First-principles data

Q: What does r2SCAN meta-GGA give for MgSc<sub>7</sub>S<sub>8</sub> in Fm-3m, No. 225?
A: The energy of formation is -2.0 eV per atom.